First-principles data

Formula & System & Theory & Remark & Stable charge state q at E_F = E_V (amorphous Al2O3) [e] & Stable defect charge for the Fermi level at the bottom of the conduction band of amorphous Al2O3 [e] \\
\hline
O vacancy with added F near the amorphous Al2O3/amorphous SiO2 interface & 5.2 Å into the a-Al2O3 from interface 1 & r²SCAN & one site in one model; shallow levels aren't counted; includes a wider rearrangement of the stack & 1 & -1 \\